{"compound": "Mn1 Ru1 Ta1 Ti1", "space_group": "Cmm2", "method": "r²SCAN", "DOS within ~0.4 eV of E_F [states/eV per atom]": 0.247, "maximum zone-centre vibrational frequency of the computational cell [cm⁻¹]": 336.8}
{"compound": "Al6 Co3 Ni1 Ti2", "space_group": "I4mm", "system": "external pressure of 6 GPa", "method": "PET-OMAD-S (machine-learned potential)", "lowest zone-center optical phonon frequency (negative if imaginary) [cm⁻¹]": 157.4}